formula	symmetry	case	functional	remark	result
Ni2ZrTiO6	R3	-	DSH	-	computed energy band gap 5.53 eV
ScGa2Al2N5	R3m, No. 160	-0.5% isotropic strain within the (0001) plane	PET-OMat-S (machine-learned potential)	without LO-TO splitting	top zone-centre optical mode 762 cm-1
VPd2Al	Fm-3m, No. 225	-	SevenNet-0 (machine-learned potential)	not the ground state	softest optical mode frequency at q = 0 (negative if unstable) 67.91 cm-1
Cs2Cd2SSe2	C2/m, No. 12	-	GGA-PBEsol	-	polycrystalline transverse sound velocity 1.448 km s⁻¹; elastic Debye temperature θD 150.7 K
Hg2Zn4Se3Te3	P3m1	-	r²SCAN+rVV10	-	formation energy -0.47 eV/atom
CsKSe	R-3m	-	HISS	-	computed direct band gap 3.275 eV
Ti4V	I4/m, No. 87	-	r²SCAN	-	calculated density 4.893 g/cm^3; mean nearest-neighbour distance 2.644 Å; cell length a 7.186 Å; c 3.186 Å; avg. NN distance at the V site (8 neighbors) 2.644 Å
HfB	P21/m, No. 11	-	WC	-	N(E) within ~0.4 eV of EF 0.537 states/eV per atom